gas-phase ligand exchange Rh(Me-amd)(CO)2 + Al(CH3)3 → Rh(CH3)(CO)2 + Al(Me-amd)(CH3)2, Me-amd: N,N'-dimethylacetamidinate
functional: ωB97M-V on a saddle from the learned potential OrbMol-v2
remark: not checked against measurements; DFT didn't confirm this saddle
TS electronic energy relative to the isolated reactants (singlet surface, step 2 of 2): -151.1 kJ/mol